| Crystal | Space group | Method | net spin moment [μB per atom] |
|---|---|---|---|
| Cs3I2Cl | P-3m1, no. 164 | r2SCAN+rVV10 | 0.0 |